First-principles data

clean rutile TiO2(110), surface Ti atom (bonded to 5 O, and to Cl of the adsorbate; 1.0 Å below the adsorbate-free surface's top heavy atom) beside reacted SiMe3Cl (split into C3H9Si (on O) and Cl (on Ti)), 0.87 nm⁻² coverage; r2SCAN+rVV10 (remark: other products may be lower); shortest bond length Ti-O: 1.94 Å; longest bond length Ti-O: 2.24 Å; bond length Ti-Cl (to the adsorbate): 2.24 Å